DFT results

## RbTlSe (R3m)
AM05 results
calculated smallest direct gap: 1.766 eV

## Li3Se2TaTe2 (Cmm2, no. 35), +0.75% uniaxial strain along [010]
DD-r2SCANH results
calculated band-gap energy: 3.79 eV

## Cd5S2Se3 (R3m, no. 160)
PET-OMat-S (machine-learned potential) results
remark: without LO-TO splitting
top zone-centre optical mode: 272 cm⁻¹

## Ag2Pd2Zn (I4/mmm, no. 139)
HSE06 hybrid DFT results
E_f: -0.40 eV/atom

## Rh4Bi4Se3S (R3)
r2SCAN meta-GGA results
average volume per atom: 20.9 Å3/atom

## Ca2PdRh (Fm-3m, no. 225), on the lattice of Ca2PdAu
DFT (PBEsol) results
average DOS within approximately ±0.2 eV of the Fermi level: 0.413 states/eV per atom
unscreened plasma energy averaged over polarisation directions: 5.014 eV
ρ × λ (directional average): 14.62 10⁻¹⁶ Ω m²

## Ge2Pt3SiTi3 (P3m1, no. 156)
MS2 results
remark: doubtful: it includes the strain energy of another functional's geometry
E_f: -0.88 eV/atom

## AlP (P42/mnm)
r2SCAN meta-GGA results
unit-cell edge length a: 6.634 Å
c-axis lattice parameter: 3.893 Å
mass per unit volume: 2.247 g/cm^3
mean nearest-neighbour distance: 2.352 Å
shortest bond length from P to its first coordination sphere: 2.352 Å
largest P–ligand distance in the first coordination shell: 2.386 Å
experiment: AlP (sphalerite, F-43m): density = 2.36 g/cm³ (X-ray density)